Q: What does r2SCAN+rVV10 shifted to the HSE06 gap give for monoclinic MgCaSr<sub>2</sub>Se<sub>4</sub> [P2/m, no. 10]?
A: The photon energy hν at the 1 per micron onset of direct absorption is 3.52 eV, the computed absorption onset relative to the band gap is 0.48 eV, the photon energy hν at the 10 per micron onset of direct absorption is 4.01 eV, the direct optical absorption coefficient α at λ = 589 nm is 0.00 per μm and the η<sub>max</sub> of an ideal 0.5 μm thick solar cell (direct transitions only) is 1.4 %.

Task: estimate the r2SCAN meta-GGA result for monoclinic GaZn<sub>11</sub>Sc [C2/m, no. 12].
Answer: elastic stiffness constant C<sub>46</sub> -0.2 GPa

Q: What does r2SCAN+SOC give for C11H17CdCl2N3 [P-1]?
A: The magnitude of the valence-band spin splitting is 0.00 meV, the valence-band linear Rashba/Dresselhaus spin-splitting coefficient is 0.00 eV Å, the magnitude of the conduction-band spin splitting is 0.00 meV and the coefficient α of the linear-in-k spin splitting in the conduction band is 0.00 eV Å.

Task: estimate the r2SCAN meta-GGA result for tetragonal Pt<sub>9</sub>ScSb<sub>2</sub> [P4/mmm, no. 123].
Answer: absorption cross section per particle volume (C<sub>abs</sub>/V) for a small sphere immersed in water, 400 to 700 nm 8.3 μm²/μm³ and absorption cross section per particle volume (C<sub>abs</sub>/V) for a small sphere immersed in water, 700 to 1350 nm 2.8 μm²/μm³